First-principles data

cubic perovskite potassium nickel trifluoride
functional: GGA-PBE
largest atomic spin magnetic moment: 1.557 μB
experiment: ordered moment 2.2 μB (cubic, for Ni, 4.2 K)

Si2CGe (No. 122), +2% (001) biaxial strain, out-of-plane dimension fixed
functional: GGA-PBEsol
remark: without LO-TO splitting
maximum zone-center phonon frequency (no LO-TO splitting): 668 cm-1

LaCo10Ga3 (No. 42)
functional: GGA-PBE
volume per atom: 13.3 Å^3/atom

Au2SnPSb (No. 38)
functional: GGA-PBEsol
density: 8.878 g/cm3
mean nearest-neighbour distance: 2.456 Å
lattice parameter a: 11.83 Å
lattice parameter b: 3.499 Å
c-axis lattice parameter: 12.02 Å
mean radius of the first coordination shell around the tin site: 2.945 Å